First-principles data

In2LiSbTe2 (I-4m2), +0.75% equibiaxial strain in (110) | r²SCAN (remark: without LO-TO splitting) | maximum zone-center phonon frequency (no LO-TO splitting): 307 cm-1
YInSc2N4 (C2/m) | GGA-PBEsol (remark: doubtful) | direction-averaged optical dielectric constant: 9.711 | n_avg (long-wavelength limit, mean over directions): 3.116